DFT results

We ran HSE on RbLiBeF4 [P6_3, hexagonal] and found that its theoretical min. direct gap is 9.24 eV and its theoretical energy gap including spin-orbit interaction is 9.19 eV.